Calculated properties

crystal, symmetry, case, theory, remark, result
"CoSi2(111) (bare, Si-Co-Si termination)", -, "C atom (bonded to 3 H and N; one of 8 alike) of intact adsorbed Hf(NMe2)4, coverage 0.91 per nm²", r²SCAN ΔSCF on r²SCAN+rVV10 geometries, not checked against measurements, "core-level C 1s binding-energy shift (relative to C bonded to 3 H and N in gaseous Hf(NMe2)4, a mean over 8 such atoms, after adding the adsorbate-free surface's work function) -0.21 eV; initial-state part of the C 1s shift (relative to C bonded to 3 H and N in gaseous Hf(NMe2)4, a mean over 8 such atoms, after adding the adsorbate-free surface's work function) 1.90 eV; final-state (screening) part of the C 1s shift (relative to C bonded to 3 H and N in gaseous Hf(NMe2)4, a mean over 8 such atoms, after adding the adsorbate-free surface's work function) -2.11 eV"
w-aluminum nitride, -, "vacancy–Zn complex (v_N–Zn_Al), net spin 1 μB at charge +1 and 0 μB at charge 0", DD-r²SCAN, -, ΔQ (+1/0) 2.95 amu^½ Å; maximum ionic displacement between the +1 and 0 charge states 0.34 angstrom
MgZnSe2, P-4m2, "interstitial N (N_i), an ordered alloy", r²SCAN+rVV10 with HSE06 band edges, a lower state may be missing; the host's gap may be too narrow, (+/0) defect level above the top of the valence band 1.05 eV; (+/0) defect level below the bottom of the conduction band 1.89 eV; (0/−) defect level above the top of the valence band 1.49 eV; (0/−) defect level below the bottom of the conduction band 1.46 eV
CH3Cl* → CH3* + Cl* on the Si-terminated Mo5Si3(110) surface, -, -, optB88-vdW//rev-vdW-DF2, not checked against measurements, ΔE_rxn (species adsorbed separately) -1.93 eV
amorphous indium gallium zinc oxide with an atomic ratio of In:Ga:Zn = 3:1:1, -, "O atom (bonded to 2 In and 1 Ga; 2.93 Å from the defect) at interstitial H (charge -1; as H on metal; nearest metals Zn at 1.6 Å, Ga at 1.8 Å, In at 3.1 Å, In at 3.3 Å and In at 3.3 Å)", LAK on r²SCAN geometries, such values missed their lab check; a learned potential made the glass; usually not the lowest form at this charge, ¹⁷O quadrupole coupling C_Q (eQV_zz/h) 5.12 MHz
tetragonal (P42/nmc) Hf0.5Zr0.5O2 with Al on 6.25% of the cation sites and F on 3.12% of the anion sites, -, "stress-free, one quasi-random Hf15Zr15Al2O62F2 cell", r²SCAN+rVV10, -, Bader charge of Al (average) 2.60 e; Bader charge of Hf (average) 2.74 e; Bader charge of Zr (average) 2.69 e; Bader charge of O (average) -1.37 e; Bader charge of F (average) -0.84 e
gas-phase dissociative ionization e⁻ + CoCp(CO)(NCMe) → Co(CO)(NCMe)⁺ + Cp + 2 e⁻, -, NCMe: acetonitrile, r²SCAN-D4//ωB97X-D3(BJ), not checked against measurements; a ground state's spin is unsure, thermodynamic energy threshold E_thr at 0 K 9.01 eV
As vacancy close to the interface between Al2O3 and the As-terminated GaAs(001) surface, -, "0.7 Å into the GaAs from interface 1, the upper As-terminated (001) face of GaAs against Al2O3, at a site bonded to 2 Al + 2 Ga", r2SCAN meta-GGA, one site in one model; one charge is only metastable; includes a wider rearrangement of the stack; the defect moves or rebonds away from this site; the carrier is trapped on other atoms nearby; the same calculation in HSE06 missed its lab check, (-1/-2) charge transition level above the VBM of GaAs 1.28 eV
ZrF4 (amorphous), -, "ligand transfer F* + SiHCl(CH3)2 → Cl* + SiHF(CH3)2, which hands Cl to a top Zr atom (originally bonded to 6 F), 1.39 nm² cell", r²SCAN+rVV10, not checked against measurements; one site of one small amorphous model, "adsorption energy before reaction (negative if bound) -0.73 eV; ΔE_r from isolated reactants to desorbed products -0.14 eV; reaction energy from the separated reactants to the adsorbed products, before desorption -0.88 eV; energy change on desorption of the gaseous product 0.75 eV"
an O vacancy with added S near the interface of amorphous SiO2 on amorphous InGaZnO4, -, 0.3 Å into the amorphous SiO2 from interface 1, HSE06 hybrid DFT, one site in one model; a nearby site is lower; a lower state of another sort isn't counted; not checked against measurements, "E_bind of S (isolated-atom reference, positive = stable against loss of the atom), E_F at the amorphous InGaZnO4 CBM 4.01 eV"
HfSiO4, I41/amd, "B on Si's site next to a vacancy of O, charge +2, spin 1/2, about Cs symmetry, nucleus: Hf with 8 O at 2.10 to 2.31 Å, 4.07 Å from the atom with the most spin", r²SCAN on HSE06 geometries, -, Voronoi atomic spin population ρ 0.003 electrons
CH3C(CH2)OH* → CH3C(CH)OH* + H* on the Al-terminated NiAl(100) surface, -, -, optB88-vdW//rev-vdW-DF2, not checked against measurements, ΔE_rxn (species adsorbed separately) 0.41 eV
monoclinic ZrO2, P21/c, "La on Zr's site next to N on O's site, charge +3, spin 1/2, on the O site with 3 Zr at a mean 2.09 Å, about C1 symmetry, nucleus: Zr with 7 O at 2.04 to 2.31 Å, 3.08 Å from the atom with the most spin", HSE06 hybrid DFT, -, ⁹¹Zr quadrupole coupling constant C_Q -35.9 MHz; nuclear quadrupole coupling asymmetry η 0.39; Voronoi atomic spin population ρ 0.010 electrons; s-orbital spin population in the atom's PAW sphere 0.003 electrons; PAW-sphere p spin population of the atom 0.001 electrons; atomic d spin population ρ_d (PAW sphere) 0.005 electrons
cadmium selenide, P63mc, "wurtzite structure, in tension along [10-10], other stresses relaxed", r2SCAN meta-GGA, -, deformation energy ΔE at 22.5% strain in tension 166.7 meV atom⁻¹
gaseous YH(NEtMe)2, -, name: bis(ethylmethylamido)hydridoyttrium, binary-encounter-Bethe (BEB) theory on G0W0 levels//ωB97X-D3(BJ), not checked against measurements, total electron ionization cross section at 8 eV 0.0262 Å²; total electron ionization cross section at 10 eV 1.12 Å²; total electron ionization cross section at 12 eV 2.72 Å²; total electron ionization cross section at 15 eV 5.93 Å²; total electron ionization cross section at 20 eV 12.4 Å²; total electron ionization cross section at 30 eV 21.2 Å²
gaseous Ta(NH2)5, -, name: pentaamidotantalum, binary-encounter-Bethe (BEB) theory on G0W0 levels//ωB97X-D3(BJ), not checked against measurements, peak value of the total electron ionisation cross-section Q_ion 20.7 Å²; electron energy at the ionization cross section maximum 73 eV
bare rutile TiO2(110), -, "ordered monolayer of the amine C12H27N (R-NH2 → RNH2*, R = dodecyl)", r²SCAN+rVV10 on rev-vdW-DF2 geometries, "not checked against measurements; sensitive to the slab's thickness; a small difference, which magnifies errors; at one density or more, not every molecule is bonded to the surface", ΔE_rxn per additional molecule for a coverage change from 3.49 to 5.23 nm⁻² (exothermic if negative) -1.4 eV
amorphous In-Zn oxide (In:Zn = 1:1), -, "O atom (bonded to 2 In and 2 Zn at 1.98 to 2.39 Å), defect-free, quenched sample 6", HSE06 on r²SCAN geometries, such values missed their lab check; a learned potential made the glass, ¹⁷O quadrupole coupling C_Q (eQV_zz/h) -2.11 MHz
cubic BAs, F-43m, "S on As's site, neutral, 1 unpaired electron, 1e20 defects/cm³", HSE06 (partly with r²SCAN force constants) + T-matrix and Boltzmann transport, "the same calculation in r2SCAN missed its lab check; leaves out scattering by the defect's spin or reorientation; from a small supercell, whose images affect the defect strongly; the force constants are rough", mean phonon scattering rate at 1.5 THz due solely to defect-induced IFC changes 0.30 ns⁻¹; mean phonon scattering rate at 2 THz due solely to defect-induced IFC changes 1.1 ns⁻¹; mean phonon scattering rate at 3 THz due solely to defect-induced IFC changes 8.5 ns⁻¹; mean phonon scattering rate at 4 THz due solely to defect-induced IFC changes 51 ns⁻¹; mean phonon scattering rate at 6 THz due solely to defect-induced IFC changes 37 ns⁻¹; mean phonon scattering rate at 8 THz due solely to defect-induced IFC changes 40 ns⁻¹
α-aluminum oxide, R-3c, "Cu–N complex (Cu_i–N_O), charge +2, spin 1, about C1 symmetry, nucleus: Al with 5 O at 1.81 to 2.03 Å, 1 N at 1.95 Å and 1 Cu at 2.26 Å, 2.26 Å from the atom with the most spin", DD-PBE0 on HSE06 geometries, -, ²⁷Al quadrupolar coupling constant -6.85 MHz; Voronoi atomic spin population ρ -0.006 electrons
polar orthorhombic (Pca21) HfO2 with Y on 6.25% of the cation sites and compensating vacancies on 1.56% of the O sites, -, "(111) film at +3% biaxial strain, one quasi-random Hf30Y2O63 cell", r²SCAN+rVV10, -, mean bond length around O 2.143 angstrom
α-cristobalite SiO2(101) with 4.9 single silanols per nm², -, "Cl atom (in Cl2H2NV; bonded to V; one of 2 alike) of the adsorbed product of the step O-VCl3* + NH3 → O-VCl2(NH2)* + HCl (earlier: VCl4 binds at O-H and loses Cl as HCl), coverage 0.61 per nm²", PBEsol ΔSCF on r²SCAN+rVV10 geometries, "its lab check passed, but had no case like this; the product may have lower forms", "Cl 2p3/2 core ionization energy (relative to the vacuum level of the surface with no adsorbate, calibrated using one experimental peak) 204.89 eV"
"aminated monoclinic HfO2(001), with 3.8 bridging NH2 and 3.8 bridging OH per nm²", -, "reaction N-H* + ZnEt2 → N-ZnEt* + C2H6 (first ligand exchange), 1.06 nm² cell", transition-state theory on rev-vdW-DF2//r²SCAN+rVV10, r2SCAN+rVV10 missed its lab check on barriers, log10 of the barrier-crossing rate in s⁻¹ per vacant site from the gas phase at 100 °C and 1 Torr -6.0; log10 of the barrier-crossing rate in s⁻¹ per vacant site from the gas phase at 200 °C and 1 Torr -4.5; log10 of the barrier-crossing rate in s⁻¹ per vacant site from the gas phase at 300 °C and 1 Torr -3.5; log10 of the barrier-crossing rate in s⁻¹ per vacant site from the gas phase at 400 °C and 1 Torr -2.8; log_10 k(100 °C) for barrier crossing by the adsorbed reactant (k in s⁻¹) -3.6; log_10 k(200 °C) for barrier crossing by the adsorbed reactant (k in s⁻¹) 0.1
amorphous indium-gallium oxide (1:1 In:Ga), -, "In atom (neighbours O at 2.06, 2.10 and 2.10 Å; H at 1.68 Å; nearest metal Ga at 3.39 Å; 1.68 Å from the defect) at interstitial H (charge -1; as H on metal; nearest metals In at 1.7 Å, Ga at 2.7 Å, In at 2.8 Å, Ga at 2.8 Å and Ga at 3.4 Å)", LAK ΔSCF on r²SCAN geometries, "not checked against measurements; a learned potential made the glass; usually not the lowest form at this charge; without the cell's charged background, about 0.2 eV higher per unit of positive charge", In 3d core-level shift (CLS) from the mean In binding energy in the pristine film 0.34 eV